DFT results

| formula | symmetry | case | functional | result |
|---|---|---|---|---|
| Na3VOS3 | R3m | gap: G0W0 | the Bethe-Salpeter equation (on r²SCAN's bands) | binding energy of the lowest singlet exciton by the Bethe-Salpeter equation 0.485 eV; height of the first bright exciton above the lowest singlet 0.000 meV; separation of the lowest singlet from the first that isn't dark 0.000 meV; total oscillator strength of the first bright exciton 0.85 per nm³; best-polarised oscillator strength of the first bright exciton 1.3 per nm³; height of the lowest singlet exciton above the lowest triplet 184.6 meV |
| Rb6OSe2 | P-3m1 | - | the Bethe-Salpeter equation (on r²SCAN's bands) | binding energy of the lowest singlet exciton by the Bethe-Salpeter equation 0.598 eV; height of the first bright exciton above the lowest singlet 0.000 meV; total oscillator strength of the first bright exciton 0.21 per nm³; height of the lowest singlet exciton above the lowest triplet 33.7 meV |
| GaCuCl₄ | #112 | - | the Bethe-Salpeter equation (on r²SCAN's bands) | binding energy of the lowest singlet exciton by the Bethe-Salpeter equation 0.727 eV; height of the first bright exciton above the lowest singlet 0.000 meV; total oscillator strength of the first bright exciton 0.31 per nm³; best-polarised oscillator strength of the first bright exciton 0.9 per nm³; height of the lowest singlet exciton above the lowest triplet 96.5 meV |
| tetragonal barium metatitanate | - | - | the Bethe-Salpeter equation (on r²SCAN's bands) | binding energy of the lowest singlet exciton by the Bethe-Salpeter equation 0.302 eV; height of the first bright exciton above the lowest singlet 0.000 meV; total oscillator strength of the first bright exciton 1.71 per nm³; height of the lowest singlet exciton above the lowest triplet 20.8 meV |